iron(II) chloride [#136], (100) face, film 14.8 angstroms in thickness
functional: PBE
remark: not the ground state
near-E_F spin polarization: -100 %
max. atomic spin moment m_s: 3.442 μ_B

CoNi [R-3m], (11-20) surface, 4.9 Å film
functional: LDA
remark: doubtful
near-E_F spin polarization: -76.71 %

CdCuO2 [#156], Fe substituting for Cu (site 2 of 2), 25% Fe doping
functional: PBEsol
remark: doubtful
near-E_F spin polarization: -24.50 %
total spin magnetic moment of the cell: 5.776 μ_B

CoFe2Ni [#123], (110) face, film 6.2 angstroms in thickness
functional: PBE
remark: doubtful
near-E_F spin polarization: -59.17 %